First-principles data

AgCuPd2 (space group P63/mmc, hexagonal) / r²SCAN / net magnetic moment: 0.00 μB per atom
Nb3Ta3La2O18 (space group P-6, hexagonal) / r²SCAN / net magnetic moment: 0.00 μB per atom